Computed values

ReY3B7 (Cmcm, orthorhombic), r2SCAN structure, axes a < c < b
functional: PBEsol
ballistic conductance per unit area across the (001) plane: 0.192 ×10¹⁵ S/m²
ballistic conductance per unit area across the (100) plane: 0.239 ×10¹⁵ S/m²
ballistic conductance per unit area across the (010) plane: 0.176 ×10¹⁵ S/m²
ballistic conductance per unit area across the (110) plane: 0.238 ×10¹⁵ S/m²
ballistic conductance per unit area across the (101) plane: 0.235 ×10¹⁵ S/m²
ballistic conductance per unit area across the (011) plane: 0.187 ×10¹⁵ S/m²

conversion of adsorbed IrF6 and adsorbed silicon into adsorbed IrF5 and adsorbed SiF on Ir(211)
functional: harmonic transition-state theory on rev-vdW-DF2
remark: this method missed its lab check on barriers
log10 of the forward rate constant in s⁻¹ at 200 °C, per site at unit coverages: 9.7
log10 of the forward rate constant in s⁻¹ at 300 °C, per site at unit coverages: 10.2
log10 of the forward rate constant in s⁻¹ at 400 °C, per site at unit coverages: 10.6
log₁₀(k_−1/s⁻¹), reverse step, per site with θ = 1 for each reacting adsorbate, T = 300 °C: -13.9

a-Ga-Zn-O (cation ratio Ga:Zn = 1:1), O atom (bonded to 2 Ga and 1 Zn at 1.87 to 1.96 Å), defect-free, quenched sample 2
functional: r2SCAN
remark: such values missed their lab check; a learned potential made the glass
¹⁷O quadrupolar coupling constant C_Q: 4.81 MHz
electric field gradient asymmetry parameter: 0.48

OH-terminated α-cristobalite SiO2(101), 4.9 single SiOH/nm², reaction O-AlEt2* + H2O + H2O → O-AlEt(OH)* + C2H6 + H2O (co-reactant's ligand exchange; following O-H* + AlEt3 → O-AlEt2* + C2H6; the grafted Al is bonded to one O and one OH of the surface), 1.63 nm² cell
functional: r2SCAN+rVV10
minimum possible magnitude of the imaginary frequency at the saddle point: 549 cm^-1

Al-doped 180° (010) domain wall (Al on the Hf site) in the polar orthorhombic Pca2_1 phase of Hf0.5Zr0.5O2, with the tetragonal pattern kept and the polar layers in register, cations ordered in planes that alternate along c, at +1% biaxial strain across the polar axis, charge -1, defect at (0, 0, 0) of the non-polar parent's cell, one defect per 53 Å² of wall
functional: r2SCAN on r2SCAN+rVV10 geometries
remark: not checked against measurements; the wall slides freely from some places; the wall is held partway through a step, so it depends on the defects' spacing; uncorrected for its images' field, which can attract the wall
defect binding energy at the domain wall, where positive values favor binding: 0.390 eV

amorphous InGaZnO_x (In/Ga/Zn molar ratio 2/2/1), O atom (bonded to 3 In and 1 Zn at 2.01 to 2.26 Å), defect-free, quenched sample 1
functional: r2SCAN
remark: such values missed their lab check; a learned potential made the glass
¹⁷O quadrupolar coupling constant C_Q: -1.42 MHz
electric field gradient asymmetry parameter: 0.70

gas-phase ion-pair dissociation e⁻ + SiOF2 → SiOF⁺ + F⁻ + e⁻
functional: B2GP-PLYP-D3(BJ)//ωB97X-D3(BJ)
remark: not checked against measurements
minimum energy thermochemically required for the reaction at 0 K: 12.80 eV

wurtzite Al0.75Sc0.25N with In on 8.33% of the cation sites, stress-free, one quasi-random Al32Sc12In4N48 cell, uniform polarization reversal through the layered hexagonal structure
functional: LDA
remark: the same calculation in r2SCAN+rVV10 missed its lab check; real films switch at far lower fields
ideal coercive field from the steepest point of the switching energy profile, forward: 15.9 MV/cm
intrinsic coercive field from the maximum slope of the switching path, backward: 15.2 MV/cm

diamond cubic silicon, boron substitutional adjacent to a gallium substitutional, charge -1, spin 1/2, about C3v symmetry, nucleus: B with 3 Si at 2.05 Å and 1 Ga at 2.32 Å, part of the defect and with the most spin
functional: HSE06
remark: probably depends on the cell's size
¹¹B nuclear quadrupole coupling eQV_zz/h: 1.27 MHz
asymmetry parameter η: 0.00
Voronoi atomic spin population ρ: 0.238 electrons
l = 0 projected spin population in the atom's PAW sphere: 0.009 electrons
net p-electron spin within the atom's projector augmented-wave sphere: 0.114 electrons

anatase TiO2:Ba,Ta (1 Ba and 2 Ta at Ti sites, 16-formula-unit cell), lowest arrangement found, stress-free, space group P1, the ideal anatase cell's axes a ≤ b
functional: LDA
remark: not checked against measurements
a-axis lattice constant: 3.753 angstrom
b: 3.767 angstrom
lattice constant c: 10.153 angstrom
cell volume per formula unit: 35.87 Å3
maximum lattice angle deviation from 90°: 1.4 degrees

m-hafnia, aluminum-for-hafnium substitution adjacent to a hydrogen interstitial defect, charge +1, spin 1/2, about C1 symmetry, nucleus: Hf with 7 O at 2.01 to 2.29 Å, 2.13 Å from the atom with the most spin
functional: DD-PBE0 on HSE06 geometries
remark: a lower, rearranged state exists; the isotropic part lacks core polarization
¹⁷⁷Hf isotropic hyperfine parameter a_iso: -20.8 MHz
axial hyperfine constant b of hafnium-177 with A∥ = a + 2b: -0.71 MHz

gaseous COF2, name: carbonyl fluoride
functional: ωB97M-V//ωB97X-D3(BJ)
energy change of the cation on relaxation from the neutral geometry: -0.66 eV

aqueous cleavage of the Si-O bond of Si(CH3)3-OSi(OH)3 (a cluster model of a silylated oxide or low-k film) by NH3, 3 further explicit waters, etchant at 1 mol/L, direct path with no adduct
functional: ωB97M-V/SMD//B3LYP-D4
remark: this method missed its lab check; the change with temperature is unreliable
Gibbs free energy barrier at 80 °C (largest rise from the reactants or any preceding minimum): 120.5 kJ mol⁻¹
log10 of the reaction rate per bond in 1/s from the Eyring equation at 80 °C with 1 M etchant: -5.0

O-site N dopant in amorphous InGaZnO (In/Ga/Zn = 5/1/3), mean over sites
functional: DD-PBE0
remark: a learned potential made the glass; not checked against measurements, and a related check on crystals missed; a single hole may be bound too weakly
(1+/0) CTL below the CBM: 0.85 eV
(0/1-) CTL below the CBM: 0.86 eV
(1+/0) CTL above the VBM: 1.99 eV
(0/1-) CTL above the VBM: 1.98 eV

amorphous InGaZnO4, Ga atom (bonded to 4 O; 3.28 Å from the defect) at interstitial H (charge -1; as H on metal; nearest metals Zn at 1.6 Å, Zn at 1.7 Å, In at 3.2 Å, In at 3.2 Å and Ga at 3.3 Å)
functional: HSE06 on r2SCAN geometries
remark: such values missed their lab check; a learned potential made the glass; usually not the lowest form at this charge
⁷¹Ga QCC (C_Q): -11.7 MHz

bare Cu(111), band of the twist of CH2 bonded to C and S (mixed with the rock of CH3 bonded to C; the lower in wavenumber of 2 such; one mode per cell) at the reacting site after the step EtSH → SEt* + H* (EtSH dissociates at a bond to H), 0.9 nm² cell
functional: PBEsol
remark: not checked against measurements; the product may have lower forms
infrared intensity I⊥ (per cell, field perpendicular to the surface plane): 0.4 km/mol

P segregant at the Σ11 (113)[1-10] STGB in fcc Rh, one solute atom per 0.84 nm²
functional: RPBE
remark: only its sign in r2SCAN was checked against measurements
Rice-Wang change in work of separation per solute atom, solute at its most stable site on either fracture surface (negative if embrittling): -1.48 eV

β-Ga2O3 (C2/m), F on O's site next to a vacancy of Ga, charge 0, spin 1, on the Ga site with 4 O at a mean 1.84 Å and the O site with 3 Ga at a mean 1.91 Å, about C1 symmetry, nucleus: Ga with 6 O at 1.89 to 2.03 Å, part of the defect, 3.69 Å from the atom with the most spin
functional: PBEsol on HSE06 geometries
⁶⁹Ga quadrupole coupling constant: 17.2 MHz
Voronoi atomic spin population ρ: -0.007 electrons

cubic gallium(III) arsenide, arsenic–gallium divacancy, in its lowest form at each charge
functional: DD-r2SCAN
(0/2-) CTL above the VBM: 0.69 eV
dε(0/-2)/dP, referenced to the VBM: -77 meV/GPa
d[EC − ε(0/-2)]/dP: 191 meV/GPa

gas-phase dissociation Mo(MeCp)(CO)(NO) → Mo(MeCp)(CO) + NO
functional: B2GP-PLYP-D3(BJ)//ωB97X-D3(BJ)
remark: not checked against measurements; a ground state's spin is unsure; spin-contaminated
D_0: 3.93 eV

Mo3Al (Pm-3n), interstitial C
functional: RPBE + defect scattering theory
remark: not checked against measurements
Δρ0/c in the dilute limit: 20.9 μΩ cm per at.%

gas-phase electron-impact dissociative ionization MoO2(OH) + e⁻ → O⁺ + MoO(OH) + 2e⁻
functional: ωB97M-V//ωB97X-D3(BJ)
remark: not checked against measurements
minimum energy thermochemically required for the reaction at 0 K: 19.94 eV

O_i defect in a TiN(001)/a-HfO2/TiN(001) capacitor stack with an added O areal density of 5.2 nm⁻², 4.3 Å from the electrode's outer plane at interface 1, in the amorphous HfO2, 8.6×10¹³ per cm²
functional: HSE06
remark: one site in one model; includes a wider rearrangement of the stack; another form of the defect shifts it differently; only its sign was checked against measurements
change in the barrier to electrons at the gate electrode (positive when the effective work function goes up): 0.51 eV

gas-phase reaction SiMe(OMe)3 → Si(OMe)3 + Me
functional: PBE0-D3(BJ)
bond dissociation energy at 298 K (as an enthalpy): 393.2 kJ mol⁻¹
ΔS of reaction at T = 298 K and p = 1 bar: 158 J/(mol K)